DFT results

Q: What does RPBE ΔSCF on r2SCAN+rVV10 geometries give for a surface W atom (bonded to 10 W, and to N and C of the adsorbate; 0.1 Å above the adsorbate-free surface's top heavy atom) beside reacted Hf(NMe2)4 (split into C8H23HfN4 (on W) and H (on W)) on bare (110)-oriented tungsten surface (coverage 0.88 per nm²) (remark: its lab check passed, but had no case like this; other products may be lower)?
A: The W 4f7/2 binding energy (referenced to the Fermi level, calibrated to one measured line) is 31.41 eV and the ΔEB(W 4f7/2) relative to the substrate line is 0.02 eV.